DFT results

* SbSe₂ (C2/m, monoclinic): r2SCAN+rVV10 exfoliation energy 21.4 meV/Å²
* InAsTe₃ (P2₁/m, monoclinic), orbitals: As In Te: r2SCAN+rVV10 exfoliation energy 20.1 meV/Å², share of As s at the top of a free layer's filled states 9 %, share of As p at the top of a free layer's filled states 2 %, share of In s at the top of a free layer's filled states 0.00 %, share of In p at the top of a free layer's filled states 0.00 %, share of Te s at the top of a free layer's filled states 0.00 %